| Compound | Space group | System | Theory | Remark | Result |
|---|---|---|---|---|---|
| Al3B3As4Sb2 | #156 | - | r2SCAN | - | lattice constant a 3.812 Å; lattice constant c 19.10 Å |
| Ge2PtSe2Te2 | C2/m | sheet, 3 layers | r2SCAN+rVV10 | - | calculated smallest direct gap 0.580 eV |
| Cu2ZnSnS4 | #121 | tungsten substituting for tin (W(Sn)), 1 in 5 | LDA | doubtful | calculated widest gap near the Fermi level 0.313 eV |
| AuCrTe2 | R-3m | (11-20) surface, 5.9 Å film | AM05 | doubtful: it includes the strain energy of another functional's geometry | surface energy 0.49 J/m² |
| Hf3Ti2W3C4 | #156 | neutral vacancy on the hafnium sublattice (V(Hf)) (site 2 of 3), 48-atom cell, from the pure elements | r2SCAN+SOC | doubtful: it includes the strain energy of another functional's geometry | defect formation energy 4.51 eV |
| Hf3SnO8 | #3 | phosphorus substituting for oxygen (P(O)) (site 1 of 4), 1 in 16 | HSE06 | doubtful | substitution energy 8.75 eV |
| bct Sn | #139 | (101) facet, 10.3 Å film | r2SCAN+SOC | doubtful | density of states within about 0.2 eV of the Fermi level 0.475 states/eV per atom |
| Ti3SiN2 | P63/mmc | Sn substituting for Si, 1 in 8 | HSE06 | - | substitution energy 1.08 eV |
| Sr4Ag | #87 | (001) facet, 8.1 Å film | r2SCAN+D3(BJ) | doubtful | density of states within about 0.2 eV of the Fermi level 1.003 states/eV per atom |
| La4Ga2Al | #166 | - | PBEsol | - | density of states within about 0.2 eV of the Fermi level 1.001 states/eV per atom; elastic constant C11 63.67 GPa; elastic constant C12 50.33 GPa; elastic constant C13 23.67 GPa; elastic constant C33 85.92 GPa; elastic constant C44 9.20 GPa |
| HfTa3N6 | P21/m | - | r2SCAN | - | lattice constant a 8.543 Å; lattice constant b 3.075 Å; lattice constant c 8.710 Å |
| YFeGe2 | #166 | (11-20) facet, 4.0 Å film | PBEsol | not the ground state | net moment 0.59 μB per atom |
| Rb4K2Fe2O5 | Cm | Ni substituting for Fe (site 1 of 2), 1 in 4 | HSE06 | - | calculated widest gap near the Fermi level 2.466 eV; calculated gap between filled and empty levels 2.466 eV; net spin moment of the cell 2 μB; largest spin moment on one atom 3.394 μB |
| MgCrF6 | #149 | neutral native chromium interstitial (Cr(i)), 24-atom cell | LDA | - | net spin moment of the cell 12 μB; largest spin moment on one atom 3.054 μB |
| KCNS | Pbcm | (010) surface, 9.9 Å film | MACE-MPA-0 (machine-learned potential) | - | surface energy 0.20 J/m² |
| BaPdO3 | #186 | (10-10) facet, 9.8 Å film | HISS | - | electron affinity 1.56 eV |
| V2CoAl | #139 | neutral antisite vanadium on the aluminum sublattice, 32-atom cell | r2SCAN | - | density of states within about 0.4 eV of the Fermi level 0.789 states/eV per atom; spin polarisation near the Fermi level 4.07 %; largest spin moment on one atom 1.057 μB |
| Sc8Se3S4 | #12 | phosphorus substituting for sulfur (P(S)) (site 3 of 3), 1 in 8 | r2SCAN | - | lattice constant a 10.59 Å; lattice constant b 10.60 Å; lattice constant c 7.471 Å; mean distance from the doped site to its 6 nearest neighbours 2.597 Å; change in volume per atom 0.434 % |
| Pd2AsTe | #14 | - | PET-OMat-S (machine-learned potential) | - | energy of formation -0.35 eV per atom |
| A15 Nb3Sn | #223 | germanium substituting for niobium (Ge(Nb)), 1 in 24 | PBEsol | - | substitution energy -0.02 eV |
| ScSbSe2Te | #8 | nanosheet, 2 layers | N12 | doubtful | electron affinity 3.60 eV |
| SrLa2O4 | #227 | phosphorus substituting for oxygen (P(O)), 1 in 16 | HSE06 | - | lattice constant a 10.40 Å; mean distance from the doped site to its 4 nearest neighbours 2.927 Å; change in volume per atom 3.040 % |
| Sn2PtS5Se | #8 | - | PET-MAD-S 1.6+D3(BJ) (machine-learned potential) | - | bulk modulus 43 GPa |
| Nb2W2S5Se3 | #6 | phosphorus substituting for sulfur (P(S)) (site 2 of 5), 1 in 10 | rVV10 | - | density of states within about 0.4 eV of the Fermi level 0.553 states/eV per atom |
| Mg4Zn4S7Se | #156 | bismuth substituting for zinc (Bi(Zn)) (site 4 of 4), 1 in 12 | r2SCAN | - | net spin moment of the cell 1 μB; largest spin moment on one atom 0.324 μB |
| γ-Ti3O5 | - | vanadium substituting for titanium (site 2 of 2), 1 in 12 | HSE06 | - | density of states within about 0.4 eV of the Fermi level 0.041 states/eV per atom; spin polarisation near the Fermi level 9.78 %; net spin moment of the cell 1 μB; largest spin moment on one atom 2.091 μB |
| Ga5N3SeS2 | Pmm2 | - | HSE06 | doubtful: it includes the strain energy of another functional's geometry | energy of mixing from Ga5N3Se3 and Ga5N3S3 in the Pmm2 structure -9.823 meV/atom |
| Ta2Si | #140 | iridium substituting for silicon (Ir(Si)), 1 in 8 | PBEsol | - | substitution energy 0.53 eV |
| Co2Pt5Ni3 | C2/m | - | PBEsol | - | shortest distance between two atoms 2.602 Å |
| Hf2Ti2C3N | #166 | neutral vacancy on the hafnium sublattice (V(Hf)), 32-atom cell, from the pure elements | rev-vdW-DF2 | doubtful: it includes the strain energy of another functional's geometry | defect formation energy 8.74 eV |
| LaBiO2Se | #11 | (010) facet, 8.1 Å film | LDA | - | electron affinity 2.43 eV |
| SrYCuS3 | #11 | (010) facet, 7.7 Å film | HISS | doubtful: it includes the strain energy of another functional's geometry | surface energy 0.85 J/m² |